DFT results

In₂S₅ (space group C2/m, No. 12) by r²SCAN+rVV10 => modulus of rigidity (G) 18 GPa, Young's modulus (Y) 47 GPa
rock-salt lanthanum monotelluride (space group Fm-3m, No. 225) by LDA => modulus of rigidity (G) 25 GPa, Young's modulus (Y) 67 GPa
Cu2SnSe2S (space group Cc) by r²SCAN+rVV10 => modulus of rigidity (G) 26 GPa, Young's modulus (Y) 69 GPa
ZnCo₇B₁₆O₃₂ (space group C2, No. 5) by r²SCAN+U => modulus of rigidity (G) 99 GPa, Young's modulus (Y) 254 GPa
orthorhombic CaVO3 (space group Pnma) by r²SCAN+U => modulus of rigidity (G) 100 GPa, Young's modulus (Y) 255 GPa
Ag₂BeSnS₄ (space group I-42m, No. 121) by r2SCAN => modulus of rigidity (G) 22 GPa, Young's modulus (Y) 60 GPa
Ni₇MoO₁₆ (space group P-1, No. 2) by r²SCAN+U+rVV10 => modulus of rigidity (G) 47 GPa, Young's modulus (Y) 118 GPa
Sr₂Ti₂O₅ (space group P4/mmm, No. 123) by r2SCAN => modulus of rigidity (G) 85 GPa, Young's modulus (Y) 213 GPa